MgGa₂SnN₄ (magnesium gallium tin nitride) [Amm2] by r2SCANh -> median energy of the optical transitions 7.724 eV